First-principles data

The removal of one surface atom as GeO(g) on Ge(111), with one H on each top Ge atom, after adsorbing 1.6 O per nm² (1.25 nm² cell) was studied in r²SCAN+rVV10 (remark: not checked against measurements; an upper bound), where its ΔE$_{rem}$ (minimum over sites found, any ligands supplied by the surface) equals 4.27 eV.
a V_N–H complex near the Si$_3$N$_4$/polar GaN interface (5.1 Å into the amorphous Si3N4 from interface 1, the Ga face, (0001), of GaN against Si3N4) was studied in DFT-HSE06 (remark: one site in one model; includes a wider rearrangement of the stack; its rebonding leaves an atom further out short of a bond; the passivant doesn't stay bonded at the defect; its depth differs with its charge; not checked against measurements), where its hydrogen binding energy referenced to the free atom (Fermi energy at the GaN valence-band maximum, positive if favourable) equals 3.39 eV.
Within LAK on r²SCAN geometries, an O atom (bonded to 2 In and 2 Ga; to 1 In and 2 Ga without the defect; 2.80 Å from the defect) at an O vacancy holding one H (charge +1; as H on metal; the missing O was bonded to 1 In and 2 Ga; nearest metals Ga at 2.1 Å, In at 2.5 Å, Ga at 2.6 Å, Ga at 3.2 Å and Ga at 3.4 Å) in a-InGaZnO (In:Ga:Zn = 1:4:1) (remark: such values missed their lab check; a learned potential made the glass) is found to have a C_Q(¹⁷O) of 2.09 MHz.
Within PBEsol on rescaled r²SCAN geometries, an added carbon atom in amorphous WN (in one cell, at the most stable site, with nearby atoms W 2.05, W 2.07, W 2.09, W 2.16, W 2.22 Å away, without zero-point energy) (remark: not checked against measurements; a most stable site has a host atom moved to another place, and a lower one may have been missed; a learned potential made the glass) is found to have a ΔE$_{sol}$ per atom at the most stable site, referenced to diamond of 0.20 eV.
The Ga$_\text{Mg}$–V$_\text{O}$ center in rock-salt magnesium monoxide (charge 0, spin 1/2, about C4v symmetry, nucleus: O with 5 Mg at 2.03 to 2.11 Å and 1 Ga at 2.23 Å, 2.23 Å from the atom with the most spin, mean of 4 alike) was studied in PBEsol on HSE06 geometries, where its ¹⁷O Fermi contact term equals -48.3 MHz, its electron–nuclear dipolar coupling constant T for ¹⁷O (A∥ = A$_{iso}$ + 2T) equals -6.17 MHz, its e²qQ/h for ¹⁷O equals -0.51 MHz and its Voronoi spin population of the atom equals 0.042 electrons.
F diffusion along the coincidence interface between Rh (111) and the (0001) face of β-Si$_3$N$_4$ (matched at 25:3 surface cells, rotated by 30°, Si3N4 strained by 2% and 2%) was studied in DFT-r2SCAN (remark: this method missed its lab check; an idealized interface), where its energy of substitutional F above the most favourable F configuration there equals 0.00 eV and its relative energy of the substitutional F–vacancy pair on Rh sites, referenced to the most stable F state there equals 0.03 eV.
Within DFT-HSE06, an O atom (bonded to 2 Al at 1.73 to 1.75 Å with an angle of 98°; 1.6 Å from the defect's centre; 2.7 Å into the amorphous Al2O3 from the interface) at an O vacancy (charge +2; 1.2 Å into the amorphous Al2O3 from the interface) in a stack of amorphous Al2O3 on amorphous InGa3Zn2O8 (remark: one small model of the interface; includes a wider rearrangement of the stack; atoms move off their sites) is found to have a ground-state O partial charge from intrinsic atomic orbitals of -0.95 e.
Within r²SCAN+rVV10, the etch step *Ga + *OH + HBr(g) → *Ga-Br + H2O(g) (HBr turning OH into H2O; once the site has reacted with 1 HBr) on adsorbate-free β-Ga$_2$O$_3$(010) (1.37 nm² cell) (remark: the surface is metastable, as it has a lower form) is found to have a bond length d_Ga–Br in the product for the bond formed in the reaction of 2.45 Å.
Within collision theory for hard spheres 5 Å across, the vapor-phase conversion of RuH$_2$(PF$_3$)$_3$ into RuH$_3$(SiHCl$_2$)(PF$_3$)$_3$ via SiH$_2$Cl$_2$ oxidative addition (remark: not checked against measurements; no saddle was found, and the real rate may be far lower; one step's saddle wasn't found in DFT; may be far slower at low pressure) is found to have a base-10 logarithm of an upper limit to the limiting high-pressure rate constant k$_∞$ in cm³ molecule⁻¹ s⁻¹ at 100 °C of -9.6, a base-10 logarithm of an upper limit to the limiting high-pressure rate constant k$_∞$ in cm³ molecule⁻¹ s⁻¹ at 200 °C of -9.6, a base-10 logarithm of an upper limit to the limiting high-pressure rate constant k$_∞$ in cm³ molecule⁻¹ s⁻¹ at 300 °C of -9.5 and a base-10 logarithm of an upper limit to the limiting high-pressure rate constant k$_∞$ in cm³ molecule⁻¹ s⁻¹ at 400 °C of -9.5.
Within r²SCAN molecular dynamics, a knocked-on tungsten atom in WS$_2$ (tungsten(IV) sulfide) (2H polytype, bonded to 6 S, 150-atom cell at 0 K, at r2SCAN+rVV10's lattice, kicked about 3° off the line of one of its bonds, towards that neighbour, 3° from pointing at a bonded neighbour, 130° from the c axis, on a line that passes 0.1 Å from the S atom 2.4 Å ahead, one trajectory after a recoil of 27.1 eV) is found to have a potential energy relative to the perfect crystal at 9.47 fs of 3.64 eV, a potential energy relative to the perfect crystal at 14.15 fs of 6.71 eV, a potential energy relative to the perfect crystal at 18.99 fs of 7.52 eV, a potential energy relative to the perfect crystal at 28.65 fs of 8.45 eV, a potential energy relative to the perfect crystal at 42.26 fs of 12.24 eV and a potential energy relative to the perfect crystal at 63.83 fs of 16.19 eV.
Within HSE06 (partly with r²SCAN force constants) + T-matrix and Boltzmann transport, a Sr$_\text{In}$ center in ZnInGaO$_4$ (IGZO) (R3m, No. 160) (ordered model, charge -1, no free-carrier scattering, 1e20 defects/cm³, averaged over directions) (remark: the same calculation in r2SCAN missed its lab check on dopants that give free carriers; the defect's scattering is probably a little low; the real, disordered material conducts heat much less well) is found to have a κ$_L$ (300 K, defect IFC perturbation only) of 22.3 W/mK.
a rearranged form of fluorinated α-Al2O3(1-102), with terminal F and bridging F, after replacing 2.5 O per nm² by 2 F each (1.22 nm² cell) was studied in r²SCAN+rVV10 (remark: a rebuilt layer, which a real surface needn't reach), where its number of broken back bonds per cell equals 12.
Os on Zr's site in monoclinic ZrO2 (P21/c) (charge -2, atom: O with 3 Zr at 2.07 to 2.13 Å, 2.9 Å from the defect) was studied in HSE06 ΔSCF on r²SCAN geometries (remark: such values missed their lab check), where its ΔE$_B$(O 1s) relative to the same site in the perfect lattice equals -1.05 eV and its O 1s XPS chemical shift vs. the mean of all oxygen sites in the defect-free crystal equals -0.81 eV.
Within RPBE-D3//r²SCAN+rVV10, C$_2$H$_4$ adsorbed on F-terminated Si(100)-(2×1) with one F per dimer atom (coverage 0.85 per nm², reacted: 2 of its C on 1 Si, inserted into a surface bond, and in the surface 1 Si-Si bond opened) (remark: not checked against measurements; other products may be lower) is found to have a reactive adsorption energy from the gas (negative if exothermic) of -1.46 eV.
Within HISS, a single oxygen vacancy near the interface between (100)-oriented orthorhombic HfO$_2$ and the amorphous SiO$_2$ beneath it (5.9 Å into the amorphous SiO2 from interface 2, at a site bonded to 2 Si) (remark: one site in one model; the same calculation in HSE06 missed its lab check) is found to have an E(+2/0) − E$_v$, orthorhombic HfO$_2$ of 2.14 eV.
the gas-phase abstraction Sc(N(CH$_3$)$_2$)3 + CH$_3$ → Sc(CH$_3$NCH$_2$)(N(CH$_3$)$_2$)2 + CH$_4$ was studied in transition-state theory with Eckart tunneling on r²SCAN-D4//ωB97X-D3(BJ) (remark: not checked against measurements), where its log10 of the bimolecular rate constant in cm³/(molecule·s) at 100 °C (high-pressure limit) equals -10.6, its log10 of the bimolecular rate constant in cm³/(molecule·s) at 200 °C (high-pressure limit) equals -11.1, its log10 of the bimolecular rate constant in cm³/(molecule·s) at 300 °C (high-pressure limit) equals -11.4 and its log10 of the bimolecular rate constant in cm³/(molecule·s) at 400 °C (high-pressure limit) equals -11.6.
Within RPBE, a single Al adatom on Cu(110) under 3% of biaxial tension (remark: not checked against measurements; the adatom is metastable, as it's lower once it enters or rearranges the surface) is found to have a lowest hopping diffusion barrier of 0.163 eV, a second-lowest directional hopping barrier for surface diffusion of 0.964 eV and an activation barrier for atomic exchange between the adatom and the surface layer of 0.147 eV.
Within r²SCAN+rVV10 on rev-vdW-DF2 geometries, an ordered monolayer of the thiol C6H6S (R-SH → RS* + H*, R = phenyl, H* on a surface anion) on bare rutile TiO$_2$(110) (remark: not checked against measurements; sensitive to the slab's thickness; a small difference, which magnifies errors; at one density or more, protons moved, so the layer isn't quite the equation's product) is found to have a ΔE$_{rxn}$ per additional molecule for a coverage change from 2.61 to 3.49 nm⁻² (exothermic if negative) of -0.9 eV.
Within G0W0@ωB97X-D3(BJ)//ωB97X-D3(BJ), gaseous BMe3 (name: trimethylborane) (remark: not checked against measurements) is found to have a binding energy of occupied level 6, counted from the highest, with levels of like energy grouped of 22.0 eV and a binding energy of occupied level 7, counted from the highest, with levels of like energy grouped of 23.3 eV.
Within r²SCAN ΔSCF on HSE06 geometries, an O atom (bonded to 2 Si at 1.60 to 1.61 Å with an angle of 150°; 3.1 Å from the defect's centre; 3.6 Å into the amorphous SiO2 from the interface at the Si face (0001) of 4H-SiC) at an O vacancy with added 2 H (charge 0; 1.0 Å into the amorphous SiO2 from the interface at the Si face (0001) of 4H-SiC) in a stack of SiO2 on the polar faces of 4H-SiC (remark: atoms' shifts narrowly missed their lab check; one small model of the interface) is found to have an O 1s core-electron binding energy shift (ΔCEBE), zeroed at the interior average of the amorphous SiO$_2$ film without the defect of -0.36 eV.
Within r²SCAN on HSE06 geometries, the C$_\text{N}$–N$_\text{O}$ center in sinoite (disilicon dinitride oxide) (charge +1, spin 1/2, about C1 symmetry, nucleus: C with 1 N at 1.48 Å and 3 Si at 1.83 to 2.02 Å, part of the defect, 1.48 Å from the atom with the most spin) (remark: in a test radical the isotropic part was over 25% off the all-electron value) is found to have an isotropic HFCC for ¹³C of 25.6 MHz and a dipolar part of the ¹³C hyperfine interaction, (A∥ − A$_{iso}$)/2 of 28.6 MHz.
Within DFT-PBEsol, an SnS-type monolayer of Ge2SSe (Ge and S above, Ge and Se below) (relaxed from a polar start) (remark: not checked against measurements) is found to have an effective charge per metal atom averaged over the polar displacement of 5.2 e.
Within TASK, H_i near the Al$_2$O$_3$/4H-SiC(0001) interface (2.4 Å into the amorphous Al2O3 from interface 2, the C face, (000-1), of 4H-SiC against Al2O3, bonded to 1 O at charge +1, bonded to 2 Al at charge -1) (remark: one site in one model; shallow levels aren't counted; its depth differs with its charge) is found to have a favored charge state with the Fermi energy at the 4H-SiC VBM of 1 e and an equilibrium charge state at E$_F$ = E$_C$ in 4H-SiC of -1 e.
the aqueous oxidation of the In-P bond of In(OH)2(H2O)-PH2 (a cluster model of InP) by H2O2 (no further explicit waters, etchant at 1 mol/L, multistep oxidation) was studied in DLPNO-CCSD(T)/CBS//B3LYP-D4 plus ωB97M-V/SMD solvation (remark: this method missed its lab check; includes the metal's uptake of water; the metal may hold too few waters), where its Gibbs free energy of the reactant complex relative to the separated reactants at 25 °C equals 9.0 kJ mol⁻¹, its free energy of transition state TS1 above the separated reactants, transfer of 2 H, 25 °C equals 114.6 kJ mol⁻¹, its ΔG$_{rel}$ of the first intermediate vs. separated reactants, bond still intact, metal without any new group except water, 25 °C equals 45.5 kJ mol⁻¹, its ΔG$_{TS2}$ (In-O bond forming + H transfer, T = 25 °C, relative to the free reactants) equals 85.6 kJ mol⁻¹, its ΔG(separated reactants → Int2) at 25 °C, with the bond still intact and a new ligand other than water on the metal equals 40.5 kJ mol⁻¹ and its Gibbs energy of the third transition state relative to the separated reactants (P-O forming, In-P breaking, O-O breaking and H transfer, 25 °C) equals 107.6 kJ mol⁻¹.
N on O's site near the interface of amorphous HfO2 on amorphous InGa3Zn2O8 (1.9 Å into the amorphous HfO2 from interface 1, at a site bonded to 3 Hf + 1 Zn) was studied in DFT-HSE06 (remark: one site in one model; this method missed its lab check), where its isotropic 14N hyperfine splitting constant of the atom bearing the most spin density, in the +2 charge state equals 30.0 MHz.
Within HISS, the F_O defect in a-Ga-Zn-O (Ga/Zn = 1/2) (at an O site originally bonded to Ga at 1.86 Å, Ga at 1.88 Å, Zn at 1.96 Å, Fermi level at the conduction band minimum, against ½F2 and ½O2) (remark: a learned potential made the glass; not checked against measurements; one site in one model) is found to have a formation energy in charge state +1 of 0.27 eV and a formation energy in charge state -1 of 0.61 eV.
Within TASK on r²SCAN geometries, BP (F-43m) with Si on 1.56% of the P sites (6.7×10²⁰ cm⁻³) (periodic array of neutral dopants, at the undoped r2SCAN lattice, no spin-orbit coupling) (remark: not checked against measurements) is found to have a distance of the Fermi level below the top of the valence band when as many holes are added to the undoped host's rigid bands of 0.260 eV and a g(E$_F$) of the undoped host in the rigid-band model at equal hole concentration of 4e+21 per eV per cm³.
An Al atom (bonded to 4 O at 1.74 to 1.79 Å; 2.2 Å from the defect's centre; 0.1 Å into the amorphous InGaZnO4 from the interface) at an O vacancy (charge 0; 0.2 Å into the amorphous InGaZnO4 from the interface) in a stack of a-Al$_2$O$_3$/a-InGaZnO$_4$ stack was studied in HSE06 ΔSCF (remark: atoms' shifts narrowly missed their lab check; one small model of the interface; the frozen core made Al's shifts 12% off in test molecules; the band offset between the layers probably has the wrong sign), where its Al 2p core-electron binding energy shift (ΔCEBE), zeroed at the interior average of the amorphous Al$_2$O$_3$ film without the defect equals -0.43 eV.
A Zn$_\text{Y}$ center in cubic yttrium sesquioxide (charge 0, spin 1/2, on the Y site with 6 O at a mean 2.28 Å, about C1 symmetry, nucleus: Zn with 4 O at 2.00 to 2.21 Å, part of the defect, 2.86 Å from the atom with the most spin) was studied in DFT-HSE06 (remark: a lower, rearranged state exists; the isotropic part lacks core polarization), where its zinc-67 hyperfine interaction along the principal axis of weakest coupling equals -10.1 MHz, its ⁶⁷Zn HFC tensor eigenvalue of intermediate magnitude equals -11.5 MHz and its principal component of A(⁶⁷Zn) with the largest absolute value equals -11.9 MHz.
Within HSE06 on r²SCAN geometries, an O atom (bonded to 1 Ga and 2 Zn at 1.81 to 1.90 Å) in amorphous Ga-Zn oxide (Ga:Zn = 1:1) (defect-free, quenched sample 7) (remark: such values missed their lab check; a learned potential made the glass) is found to have a C_Q(¹⁷O) of 4.59 MHz.
The band of the bend of CH bonded to two C and Ru (mixed with the C-C stretch of CH bonded to two C and Ru; the 4th highest in wavenumber of 6 such; 2 modes per cell) at the reacting site after the step O-H* + RuCp2 → O-Ru(C5H5)* + CpH on HfO$_2$($\bar{1}$11) (monoclinic, hydroxylated, terminal OH 2.3/nm², bridging OH 2.3/nm²) (1.3 nm² cell) was studied in rev-vdW-DF2 (remark: not checked against measurements; the product may have lower forms), where its IR intensity per cell with the field normal to the surface equals 0.8 km/mol.
Within DFT-r2SCAN, a Ga atom (bonded to 4 O at 1.80 to 1.87 Å) in a-InGaZnO (In:Ga:Zn = 1:3:6) (defect-free, quenched sample 6) (remark: such values missed their lab check; a learned potential made the glass) is found to have a ⁷¹Ga quadrupolar coupling constant C_Q of 18.9 MHz and a η$_Q$ of 0.56.